First-principles data

Q: What does RPBE + transition-state theory with r2SCAN vibrations give for tetragonal molybdenum disilicide (space group #139) (0.2 at.% excess Mo) (remark: the same calculation in r2SCAN missed its lab check on diffusion in compounds; a lower path may exist; may not be converged with the cell's size)?
A: The Ea(Mo, ∥ c, 300 °C) for net transport, non-tracer is 2.92 eV, the lg D of Mo parallel to c at 100 °C, mass-transport diffusivity rather than tracer diffusivity, D in cm² s⁻¹ is -43.2, the lg D of Mo parallel to c at 300 °C, mass-transport diffusivity rather than tracer diffusivity, D in cm² s⁻¹ is -29.4 and the lg D of Mo parallel to c at 400 °C, mass-transport diffusivity rather than tracer diffusivity, D in cm² s⁻¹ is -25.6.

Task: estimate the r2SCAN ΔSCF result for potassium replacing aluminum in aluminum nitride (charge -2, atom: Al with 4 N at 1.80 to 1.92 Å, 3.2 Å from the defect) (remark: such values missed their lab check, which had only other elements).
Answer: EB(Al 2p) − EB(Al 2p, perfect crystal) -1.22 eV, initial-state term of ΔEB(Al 2p) (defective minus perfect crystal) -1.20 eV and final-state term of the Al 2p CLS (referenced to the defect-free bulk) -0.02 eV

Q: What does r2SCAN give for a Ga atom (bonded to 5 O; 3.65 Å from the defect) at an O vacancy with one H 2.2 Å away (charge -1; as H on metal; the missing O was bonded to 1 Ga and 3 Zn; the metals nearest to the vacant site are Ga at 1.5 Å, Zn at 1.7 Å, Zn at 1.8 Å, Zn at 2.0 Å and Ga at 3.3 Å) in gallium zinc oxide (amorphous, 1 Ga per 1 Zn) (remark: such values missed their lab check; a learned potential made the glass; metals trap two of the electrons)?
A: The ⁷¹Ga quadrupole coupling C_Q (eQV_zz/h) is -25.5 MHz and the EFG asymmetry parameter η is 0.71.

Task: estimate the r2SCAN result for Ag on Os's site in Os (space group P63/mmc).
Answer: q_Bader(Ag) 0.00 e, local magnetic moment on Ag 0 μ_B, Ω_rel 2.3 Å^3 and shortest silver-osmium distance 2.72 angstrom

Task: estimate the HSE06 result for B on Si's site next to B on Si's site in Si2N2O (space group Cmc21) (charge -1, spin 1/2, about C1 symmetry, nucleus: B with 1 O at 1.46 Å and 3 N at 1.55 to 1.68 Å, part of the defect, 1.68 Å from the atom with the most spin) (remark: in a test radical the isotropic part was over 25% off the all-electron value).
Answer: ¹¹B Fermi contact term A_iso -15.1 MHz and ¹¹B anisotropic hyperfine constant b (A∥ = a + 2b) 2.02 MHz

Task: estimate the r2SCAN result for a metal with a share of the trapped electrons at an O vacancy (charge 0) in amorphous oxide with a metal composition of In:Ga:Zn = 1:1:4 (remark: such values missed their lab check, which had only other elements; a learned potential made the glass; some sites may ionize in a larger cell).
Answer: mean abs(C_Q) of ¹¹⁵In over 8 sites where the atom is In 216 MHz, min abs(C_Q) for ¹¹⁵In over 8 sites where that atom is In 104 MHz, unsigned quadrupolar coupling C_Q of the ¹¹⁵In nucleus, greatest value among 8 sites where the species is In 367 MHz and 1σ scatter of absolute ¹¹⁵In C_Q values over 8 sites occupied by In 88 MHz

Task: estimate the rev-vdW-DF2 result for a 2-atom Nb cluster on Si(111), with one CH3 on each top Si atom (lowest form found, unreacted with the surface) (remark: the same calculation in r2SCAN+rVV10 missed its lab check; rests on an intact structure that is metastable against reacting with the surface).
Answer: E/atom above the bulk metal 4.57 eV

Task: estimate the HSE06 result for a complex of fluorine replacing oxygen and calcium replacing zirconium in monoclinic zirconia (charge 0, spin 1/2, on the O site with 3 Zr at a mean 2.09 Å, about C1 symmetry, nucleus: F with 2 Zr at 2.11 to 2.25 Å and 1 Ca at 2.23 Å, part of the defect, 2.95 Å from the atom with the most spin) (remark: this charge is never the stable one).
Answer: integrated spin magnetization in the atom's Voronoi volume 0.000 electrons

Q: What does r2SCAN give for a free-standing 1.9 nm thick (10-10) film of Pd2Al3 (space group P-3m1) (16 atomic layers, both faces Al-terminated, 300 K, current along [1-210], by projection on atomic spheres)?
A: The ballistic conductance projected onto layer 1 from the top (Al), normalised to the total is 1.7 %, the G_layer/G_total (ballistic, layer 2 from the top, Al/Pd) is 7.7 %, the G_layer/G_total (ballistic, layer 3 from the top, Al/Pd) is 8.8 %, the ballistic conductance projected onto layer 4 from the top (Al), normalised to the total is 1.2 %, the G_layer/G_total (ballistic, layer 5 from the top, Al/Pd) is 10.0 % and the G_layer/G_total (ballistic, layer 6 from the top, Al/Pd) is 10.1 %.

Task: estimate the r2SCAN on HSE06 geometries result for a complex of the vacancy and a substitutional sulfur atom in germanium (at the measured lattice, charge -1, spin 1/2, about Cs symmetry, nucleus: S with 3 Ge at 2.41 Å, part of the defect, 3.84 Å from the atom with the most spin) (remark: probably depends on the cell's size; sensitive to the k-mesh).
Answer: ³³S quadrupolar coupling constant CQ 24.0 MHz and integrated spin magnetization in the atom's Voronoi volume 0.006 electrons

Q: What does HSE06 on r2SCAN geometries give for an O atom (bonded to 3 Ga and 1 Zn; 2.90 Å from the defect) at an O vacancy holding two H (charge +2; as one H on metal and a hydroxyl; the missing O was bonded to 3 Ga; nearest metals Ga at 1.8 Å, Ga at 1.8 Å, Ga at 2.5 Å, Ga at 3.3 Å and Ga at 3.4 Å) in gallium zinc oxide (amorphous, 5 Ga per 1 Zn) (remark: such values missed their lab check; a learned potential made the glass)?
A: The ¹⁷O quadrupole coupling C_Q (eQV_zz/h) is -3.33 MHz.

Task: estimate the LAK on r2SCAN geometries result for an O atom (bonded to 3 Ga at 1.82 to 1.97 Å) in amorphous oxide with a metal composition of In:Ga:Zn = 1:4:1 (defect-free, quenched sample 6) (remark: such values missed their lab check; a learned potential made the glass).
Answer: ¹⁷O quadrupole coupling C_Q (eQV_zz/h) 5.05 MHz

Q: What does HSE06 give for Mg on Al's site next to a vacancy of Al in θ-Al2O3 (space group C2/m) (charge -1, spin 3/2, on the Al site with 4 O at a mean 1.77 Å and the Al site with 6 O at a mean 1.93 Å, about Cs symmetry, nucleus: O with 3 Al at 1.92 to 1.94 Å, 1 Mg at 2.13 Å and 1 O at 2.17 Å, 3.4 Å from the atom with the most spin) (remark: the ground state is unsure)?
A: The atomic p spin population ρp (PAW sphere) is 0.379 electrons.

Q: What does HSE06 give for an O vacancy near the interface of amorphous HfO2 on amorphous SiO2 (1.4 Å into the amorphous SiO2 from interface 2, total charge +1, reaction: H in the O vacancy → the vacancy + H on a nearby anion) (remark: one path at one site in one model; an end point may not be fully relaxed; may include a change elsewhere in the stack; more than one step, with one saddle converged; not checked against measurements)?
A: The activation energy for the reverse reaction, Ea,r is 2.21 eV.

Q: What does LC-ωPBE-D3(BJ)/SMD//B3LYP-D4 give for the reaction producing ScFCl2(H2O) plus Sc(OH)3(H2O) from Sc(OH)2(OScCl2(H2O))(H2O) and HF in aqueous medium (undissociated molecules at 1 mol/L in pure water, no explicit solvent) (remark: checked against only a few measurements; the continuum hydrates HF too weakly)?
A: The reaction free energy at 25 °C is -18.1 kJ/mol.

Task: estimate the HSE06 on r2SCAN geometries result for an O atom (bonded to 2 Ga and 1 Zn; 3.14 Å from the defect) at an O vacancy holding one H (charge +1; as H on metal; the missing O was bonded to 2 Ga and 1 Zn; nearest metals Ga at 1.6 Å, Zn at 2.4 Å, Ga at 2.4 Å, Ga at 3.1 Å and Ga at 3.1 Å) in gallium zinc oxide (amorphous, 2 Ga per 1 Zn) (remark: such values missed their lab check; a learned potential made the glass).
Answer: ¹⁷O quadrupole coupling C_Q (eQV_zz/h) 4.99 MHz